1. Zr6Zn5Ga in Immm, No. 71, (011) surface plane, top layer Zn, then Zr, Zn, Zr and Ga: r²SCAN WF 3.79 eV